Relaxed structures from a DFT study of these cases:
- N on O's site near the interface of amorphous Al2O3 on amorphous InGaZnO4
- N on O's site with added H near the interface of amorphous Al2O3 on amorphous InGaZnO4

They can include metastable forms and reference structures, such as a clean host or a free molecule. Learned potentials proposed many of the starting structures, and made any amorphous part.

A periodic cell (Al52Ga20HIn20NO157Zn20, charge +4), relaxed in HSE06:
271
Lattice="11 0 0 0 11 0 0 0 25.6374" pbc="T T T"
O 0.254 9.914 0.249
Ga 8.281 3.751 0.304
O 7.55 9.476 0.292
In 2.567 3.964 0.438
Zn 6.855 0.248 0.591
Zn 3.486 0.63 0.662
O 5.668 7.233 0.711
Ga 5.679 5.325 1.03
In 10.903 6.142 1.006
In 3.538 7.479 1.095
In 9.401 9.091 1.065
O 5.829 3.225 1.163
O 8.981 5.297 1.163
O 1.371 7.692 1.161
O 3.826 5.362 1.36
O 9.06 2.67 1.622
Zn 10.971 2.878 1.577
O 3.343 9.915 1.624
O 0.372 0.958 1.736
O 2.96 2.25 1.712
Zn 1.479 9.641 1.789
O 0.953 4.495 2.087
O 5.908 0.323 2.381
O 9.78 7.515 2.518
Ga 5.869 2.145 2.573
O 8.897 10.442 2.665
O 6.417 5.566 2.813
Zn 8.501 5.899 2.961
Ga 10.457 0.255 3.145
O 4.198 7.698 3.118
In 4.354 9.858 3.401
Ga 2.859 2.151 3.514
Zn 8.919 2.83 3.508
O 0.58 9.715 3.539
Ga 1.596 4.934 3.709
O 4.63 2.779 3.849
O 7.191 2.15 3.898
Zn 4.999 4.752 3.906
Ga 10.859 7.96 3.94
O 1.154 6.666 4.076
In 6.077 7.296 4.119
In 7.398 10.924 4.14
O 3.098 0.497 4.319
O 6.096 9.324 4.354
O 10.154 1.392 4.547
O 1.643 3.195 4.53
O 9.568 4.373 4.474
O 3.239 5.224 4.626
Zn 2.987 7.23 4.614
O 7.992 6.831 4.845
Zn 1.742 10.246 5.077
O 3.221 9.008 5.319
Ga 5.835 2.564 5.414
Zn 10.868 3.226 5.534
O 6.226 4.334 5.484
O 10.483 8.28 5.673
O 6.126 0.81 5.759
O 5.073 6.76 5.941
O 8.408 10.261 5.894
In 8.299 5.03 5.959
Zn 4.045 0.597 6.057
In 2.864 4.183 6.432
O 4.097 2.472 6.529
In 9.938 0.484 6.639
In 8.596 8.172 6.579
O 0.8 10.558 6.707
In 4.58 8.448 6.932
O 9.915 2.537 7.108
O 0.922 4.33 7.1
Ga 0.451 8.81 7.192
Zn 5.682 5.375 7.31
O 9.366 6.254 7.376
O 4.621 10.449 7.396
O 1.619 7.485 7.593
O 6.817 8.625 7.589
In 6.785 10.816 7.576
O 7.452 4.383 7.749
Zn 0.274 6.057 7.889
O 4.072 4.485 8.088
O 8.642 0.471 8.331
O 9.998 8.83 8.348
O 6.155 1.885 8.508
Ga 4.442 2.615 8.515
In 8.165 2.586 8.535
In 0.254 3.088 8.81
Zn 8.403 5.543 9.042
O 4.184 8.502 8.998
O 3.463 1.107 9.146
O 5.885 6.178 9.13
Ga 4.303 10.402 9.31
O 0.196 1.083 9.395
Zn 2.337 7.676 9.39
O 9.474 3.906 9.65
In 6.362 8.179 9.659
O 6.161 10.409 9.701
O 1.718 3.85 10.006
O 0.24 6.598 9.995
Ga 9.929 7.906 9.965
Zn 1.848 0.414 10.102
Ga 4.633 5.254 10.12
O 8.236 7.115 10.191
In 9.563 0.235 10.347
O 4.585 3.376 10.342
O 1.887 9.376 10.431
Zn 6.191 1.342 10.48
O 8.083 1.748 10.561
O 3.115 6.351 10.585
Ga 2.957 3.019 11.176
O 9.769 9.329 11.165
O 3.747 10.29 11.221
N 2.879 9.221 11.432
In 1.187 5.31 11.515
O 2.193 1.466 11.715
In 9.085 3.1 11.715
O 5.779 8.425 11.719
Ga 4.179 7.43 11.794
O 5.35 5.862 11.855
Zn 7.343 6.429 11.967
O 5.492 1.179 12.232
O 10.08 0.969 12.34
O 10.998 3.531 12.316
Zn 5.471 10.258 12.352
O 2.79 4.252 12.523
O 8.161 4.761 12.46
Ga 0.731 1.689 12.713
Ga 9.746 8.955 12.97
O 8.25 7.855 13.167
Ga 2.195 9.093 13.276
Zn 4.38 4.877 13.353
O 3.314 7.486 13.386
O 0.461 8.296 13.413
O 0.382 5.666 13.488
Ga 6.056 2.071 13.676
O 7.928 2.287 13.725
O 1.315 10.782 13.908
O 5.926 3.87 13.981
H 0.39 10.504 14.018
Al 10.999 4.062 14.144
Al 7.752 4.202 14.08
O 6.37 10.169 14.155
Ga 7.006 8.477 14.311
O 0.562 2.329 14.399
O 9.583 10.047 14.482
Al 0.519 6.966 14.614
In 9.364 1.184 14.819
O 9.373 3.944 14.933
O 7.407 5.719 15.03
O 3.074 9.31 14.983
Al 3.625 7.565 15.227
O 4.107 5.744 15.251
O 5.652 7.651 15.316
O 5.39 1.519 15.353
O 1.949 6.815 15.579
O 3.058 3.426 15.733
O 10.114 7.301 15.657
Al 1.982 10.47 15.715
Al 6.205 10.997 15.726
Al 5.775 5.768 15.839
O 0.728 4.338 15.872
Al 2.463 5.098 15.996
Al 9.806 9.07 16.003
Al 1.363 2.576 16.051
Al 8.555 6.532 16.136
O 8.02 8.386 16.123
O 7.874 0.358 16.231
O 2.226 1.075 16.259
O 0.432 9.74 16.33
Al 4.582 2.813 16.365
O 10.457 1.948 16.568
Al 9.669 3.588 16.739
O 5.697 4.194 16.77
O 5.482 9.823 16.817
Al 6.398 8.264 17.003
O 8.867 5.179 17.237
O 7.991 2.86 17.288
O 3.918 7.722 17.266
O 6.702 6.465 17.366
O 2.674 10.208 17.583
Al 7.202 4.378 17.678
Al 7.886 1.191 17.804
O 2.465 5.281 17.772
O 4.28 1.996 17.883
Al 4.126 9.367 17.85
O 1.513 2.665 18.005
Al 2.608 1.143 18.109
Al 0.921 9.643 18.053
Al 2.694 6.925 18.318
O 10.301 3.588 18.498
O 1.342 8.019 18.528
O 10.132 9.154 18.5
O 6.455 0.579 18.631
Al 10.86 1.847 18.621
Al 1.148 4.37 18.644
O 6.73 8.55 18.728
O 0.863 0.264 18.793
O 9.301 0.871 18.785
O 0.109 5.81 18.885
Al 9.444 5.118 19.211
Al 7.19 6.837 19.198
O 8.929 6.902 19.295
Al 10.68 7.501 19.26
Al 5.094 1.577 19.441
O 7.414 4.827 19.364
O 4.507 9.4 19.617
Al 9.441 10.344 19.648
O 3.323 0.943 19.827
Al 6.343 10.028 19.8
O 3.42 6.785 19.925
O 1.88 4.284 20.325
O 0.449 1.96 20.41
O 5.949 2.866 20.446
O 5.913 6.459 20.377
O 7.96 10.223 20.508
Al 0.947 0.242 20.696
Al 4.794 7.824 20.741
Al 6.112 4.686 20.813
O 2.062 9.816 20.847
O 5.533 0.42 20.863
O 9.729 4.785 20.931
Al 3.736 10.559 20.919
O 0.083 7.541 20.987
Al 2.921 5.531 21.06
O 10.431 10.389 21.055
Al 1.281 3.042 21.451
O 6.144 8.861 21.452
O 4.349 4.641 21.663
Al 6.569 1.72 21.802
Al 0.015 5.843 21.795
Al 1.642 8.216 21.762
O 3.574 8.232 22.029
O 1.774 6.313 22.144
Al 7.554 9.668 22.131
O 8.237 2.392 22.246
O 7.162 4.901 22.317
Al 8.853 4.24 22.381
O 0.954 0.518 22.515
O 2.659 2.5 22.502
O 0.37 3.987 22.596
O 3.833 10.976 22.738
Al 10.582 10.272 22.845
Al 4.117 3.404 22.907
O 6.96 0.153 23.007
O 9.025 9.118 22.977
O 5.582 2.434 23.125
O 9.757 5.98 23.088
Al 2.427 0.885 23.285
O 0.746 8.898 23.272
Al 6.571 5.799 23.724
O 5.02 6.489 23.711
Al 9.249 7.508 23.74
Al 4.122 7.948 23.657
Al 5.312 10.868 23.711
Al 8.67 1.741 23.849
O 9.967 0.549 24.185
O 9.289 3.566 24.222
O 7.568 7.201 24.224
Al 0.08 3.917 24.287
O 5.342 9.172 24.26
O 4.049 3.499 24.685
O 2.813 8.085 24.81
O 2.11 0.55 24.949
Al 5.698 2.659 25.004
Al 1.029 8.428 24.994
O 6.695 4.65 25.122
O 5.155 0.838 25.224
O 7.48 1.976 25.174
O 0.993 5.134 25.154
O 10.248 7.692 25.214
Al 6.518 8.243 25.213
O 0.565 2.58 25.329
Al 0.402 0.745 25.476

A periodic cell (Al52Ga20In20O158Zn20), relaxed in r2SCAN:
270
Lattice="11 0 0 0 11 0 0 0 25.6374" pbc="T T T"
O 7.559 9.474 0.204
O 0.29 9.889 0.188
Ga 8.272 3.75 0.278
In 2.553 3.933 0.42
O 5.662 7.184 0.636
Zn 6.952 0.257 0.678
Zn 3.524 0.582 0.686
Ga 5.683 5.295 1.04
In 10.887 6.123 1.046
In 9.402 9.09 1.036
O 5.825 3.214 1.148
O 8.937 5.317 1.096
In 3.545 7.482 1.096
O 1.363 7.674 1.143
O 3.818 5.345 1.331
O 9.038 2.672 1.594
Zn 10.947 2.848 1.579
O 3.297 9.861 1.61
O 0.36 0.935 1.686
O 2.991 2.214 1.69
Zn 1.424 9.614 1.82
O 0.961 4.444 2.029
O 5.833 0.331 2.35
O 8.764 10.596 2.435
O 9.702 7.521 2.504
Ga 5.789 2.153 2.584
O 6.423 5.565 2.798
Zn 8.446 5.892 2.958
Ga 10.337 0.294 3.071
O 4.216 7.691 3.106
In 4.267 9.873 3.449
Ga 2.806 2.129 3.5
Zn 8.829 2.914 3.481
O 0.397 9.718 3.498
Ga 1.593 4.902 3.668
O 7.131 2.156 3.905
O 4.572 2.788 3.863
Zn 5.004 4.769 3.888
O 1.058 6.634 3.941
Ga 10.726 7.942 3.991
In 7.328 10.936 4.105
O 2.981 0.482 4.326
O 9.481 4.529 4.343
In 6.002 7.318 4.314
O 10.114 1.544 4.393
Zn 2.864 7.243 4.439
O 6.033 9.361 4.358
O 1.617 3.197 4.495
O 3.24 5.282 4.553
O 7.968 6.937 4.894
Zn 1.533 10.195 5.072
O 3.023 8.983 5.208
Zn 10.844 3.431 5.429
Ga 5.778 2.587 5.457
O 6.183 4.374 5.475
O 8.694 10.204 5.503
O 6.013 0.793 5.781
O 10.659 8.117 5.787
In 8.285 5.116 5.975
Zn 3.86 0.646 6.099
O 4.97 6.878 6.143
In 9.842 0.693 6.418
In 2.885 4.329 6.443
O 4.046 2.534 6.552
In 8.685 8.337 6.582
O 0.719 10.805 6.672
O 0.865 4.656 6.869
O 9.829 2.775 6.97
Zn 0.292 6.58 6.952
In 3.863 8.345 7.096
Zn 5.702 5.528 7.389
O 9.35 6.409 7.42
O 4.291 10.407 7.434
O 1.741 7.784 7.676
In 6.461 10.882 7.675
O 7.405 4.502 7.753
O 7.042 8.843 7.763
Ga 0.814 9.424 7.898
O 8.463 0.564 8.034
O 4.098 4.614 8.12
O 6.115 1.981 8.502
In 8.13 2.667 8.489
Ga 4.425 2.756 8.526
In 0.173 3.469 8.681
O 10.113 9.17 8.671
Zn 8.353 5.69 9.053
O 4.201 8.468 9.17
O 3.415 1.356 9.273
O 10.884 1.427 9.333
O 6.033 6.223 9.27
O 1.933 9.962 9.27
Ga 3.919 10.42 9.383
O 9.363 4.02 9.628
Zn 2.274 7.857 9.748
In 6.334 8.303 9.694
O 5.881 10.554 9.773
In 9.439 0.045 9.906
Zn 1.577 0.766 9.869
O 1.756 3.979 9.889
Ga 4.731 5.319 10.222
Ga 10.016 8.019 10.195
O 8.341 7.216 10.293
O 4.649 3.455 10.382
Zn 6.126 1.453 10.505
O 8.11 1.617 10.517
O 0.536 7.059 10.471
O 3.246 6.405 10.728
Ga 2.916 2.983 11.038
O 9.849 9.518 11.345
O 3.625 10.31 11.36
O 1.988 1.518 11.586
In 9.225 2.98 11.617
In 1.326 5.41 11.575
O 2.962 9.034 11.626
O 5.838 8.518 11.82
O 5.474 5.896 11.988
Zn 7.505 6.378 11.985
Ga 4.319 7.445 11.963
O 10.954 3.878 12.158
O 5.405 1.31 12.283
Zn 5.43 10.367 12.325
O 2.832 4.167 12.45
O 8.131 4.603 12.398
O 10.102 1.233 12.795
Ga 0.946 1.302 13.028
Ga 9.827 9.004 13.118
O 8.346 7.801 13.207
Zn 4.297 4.892 13.307
Ga 2.2 9.025 13.366
O 3.292 7.367 13.476
O 0.488 8.225 13.564
Ga 5.956 2.173 13.756
O 0.781 5.593 13.822
O 1.53 10.745 13.842
O 7.785 2.304 13.893
Al 0.081 4.016 13.912
O 5.877 4.019 14.135
Al 7.896 4.133 14.065
O 6.36 10.154 14.133
O 1.018 2.591 14.331
Ga 7.041 8.465 14.275
O 9.474 9.96 14.638
In 9.305 1.102 14.79
O 9.557 3.894 14.841
Al 0.58 6.964 14.84
O 7.545 5.608 15.047
O 3.109 9.228 15.082
O 5.686 7.511 15.234
O 4.064 5.668 15.271
Al 3.682 7.498 15.292
O 5.336 1.486 15.393
Al 5.803 5.434 15.526
Al 1.951 10.464 15.583
Al 6.202 10.958 15.706
O 10.137 7.271 15.831
O 3.07 3.396 15.852
O 2 6.837 15.857
Al 1.408 2.523 16.095
Al 2.477 5.061 16.091
O 7.977 8.33 16.142
O 7.847 0.319 16.25
Al 8.537 6.514 16.233
Al 9.794 9.045 16.176
O 2.264 0.998 16.283
O 0.493 9.697 16.321
O 10.54 1.88 16.434
Al 4.577 2.756 16.45
O 0.725 4.264 16.395
Al 9.866 3.586 16.678
O 5.718 4.113 16.794
O 5.507 9.758 16.782
Al 6.326 8.109 16.957
O 8.053 2.826 17.225
O 8.966 5.106 17.237
O 4.073 7.681 17.32
O 6.836 6.364 17.365
Al 7.269 4.355 17.624
O 2.733 10.177 17.706
Al 7.895 1.182 17.786
O 4.292 1.913 17.944
O 2.63 5.216 17.869
Al 4.194 9.349 17.865
Al 1.003 9.593 18.019
Al 2.639 1.041 18.145
O 1.545 2.515 18.093
Al 2.759 6.895 18.293
O 10.107 9.088 18.373
O 10.308 3.471 18.527
Al 1.155 4.308 18.474
O 1.373 7.967 18.525
O 6.479 0.53 18.641
Al 10.891 1.78 18.688
O 6.725 8.478 18.695
O 0.829 0.159 18.838
O 9.317 0.819 18.758
O 0.129 5.741 18.829
Al 9.476 5.024 19.179
Al 7.225 6.78 19.166
Al 10.71 7.418 19.205
O 7.461 4.735 19.348
O 8.963 6.84 19.296
Al 5.113 1.5 19.481
O 4.557 9.354 19.639
Al 9.482 10.279 19.599
Al 6.384 9.96 19.773
O 3.33 0.873 19.898
O 3.441 6.778 19.935
O 1.855 4.241 20.27
O 5.939 6.387 20.338
O 5.979 2.794 20.447
O 0.436 1.869 20.472
O 8.002 10.145 20.479
Al 0.973 0.157 20.713
Al 4.837 7.76 20.741
Al 6.146 4.617 20.764
O 2.078 9.733 20.837
O 5.577 0.343 20.879
O 9.758 4.72 20.914
O 0.113 7.472 20.939
Al 2.929 5.46 20.988
O 10.449 10.299 21.038
Al 3.757 10.46 20.954
Al 1.299 3.014 21.414
O 6.204 8.767 21.451
O 4.359 4.566 21.594
Al 1.67 8.146 21.736
Al 6.591 1.654 21.806
Al 0.049 5.781 21.767
O 3.616 8.239 22.014
O 1.819 6.262 22.113
Al 7.587 9.615 22.116
O 8.258 2.332 22.223
O 7.178 4.848 22.282
Al 8.864 4.189 22.356
O 0.994 0.404 22.533
O 2.672 2.449 22.467
O 0.419 3.964 22.585
Al 10.602 10.196 22.841
O 3.865 10.933 22.755
Al 4.128 3.363 22.877
O 6.988 0.098 23.004
O 9.05 9.065 22.97
O 5.598 2.393 23.109
O 9.78 5.939 23.057
O 0.755 8.804 23.245
Al 2.458 0.851 23.285
O 5.009 6.417 23.598
Al 4.134 7.891 23.639
Al 6.568 5.75 23.685
Al 9.262 7.452 23.734
Al 5.343 10.821 23.742
Al 8.691 1.705 23.843
O 9.985 0.513 24.159
O 9.297 3.539 24.175
O 7.567 7.153 24.185
O 5.348 9.113 24.239
Al 0.085 3.923 24.273
O 4.045 3.465 24.652
O 2.821 8.031 24.779
O 2.15 0.561 24.954
Al 5.702 2.63 24.997
Al 1.039 8.371 24.986
O 6.677 4.597 25.07
O 0.981 5.158 25.124
O 5.181 0.807 25.228
O 7.493 1.949 25.154
O 10.248 7.657 25.201
Al 6.543 8.214 25.193
O 0.566 2.572 25.302
Al 0.43 0.725 25.458
